First-principles data

At the r²SCAN level, rhombohedral AgTa₃V₂O₁₃ (R3̄c, #167) shows a net spin moment of 0.00 μ_B/atom. According to a hydrogen-like model (on r2SCAN's band mass), a Hᵢ center in orthorhombic Ag₂GeO₃ (P2₁2₁2₁, #19) (remark: a hydrogen-like estimate) has a distance of the deepest charge transition level from the closer band edge, calculated with DD-RSH-CAM of 0.09 eV and an interstitial H donor level below the CBM (DD-RSH-CAM) of 0.09 eV. According to r²SCAN, rhombohedral Cu₃O₂ (R3̄m, #166) has a net spin moment of 0.19 μ_B/atom. At the r2SCAN+rVV10 level, RbY4TaO9 (P21/m) (face: (1 2 2)) shows a {122} Wulff area fraction of 44 %. At the r2SCAN0 level, Ba3V6O17(O2) (P1) shows a volume of 15.1 Å³/atom. At the r²SCAN level, a tetragonal Ca₅Pt₂ICl(110) slab (I4/mcm, #140) shows an E_surf of 0.60 J/m². At the r2SCAN+rVV10 level, tetragonal Hf₂RuTe₂ (I4/mmm, #139) (remark: the magnetic order is undecided) shows a net spin moment of 0.22 μ_B/atom. According to r2SCAN+rVV10, triclinic La₆TeI₁₀ (P1̄, #2) has a volume of 41.4 Å³/atom. According to r²SCAN, monoclinic Ti₂Pd₅ (C2/c, #15) has a calculated density of 9.85 g/cm3, a formation energy ΔE_cp relative to the most competing phases of 92 meV per atom, a cohesive energy E_c of 4.83 eV/atom and a total density of states (TDOS) at E_F of 0.71 per eV per atom. At the r²SCAN level, hexagonal Ti₃C₂Sb (P6₃/mmc, #194) shows a K_0 of 170 GPa. According to r²SCAN, tetragonal Ca₈Sn (I4/mmm, #139) has a K_0 of 22 GPa. According to r2SCAN+rVV10, trigonal CaMg₄Bi₂Te₂ (P3̄m1, #164) has a volume of 31.2 Å³/atom.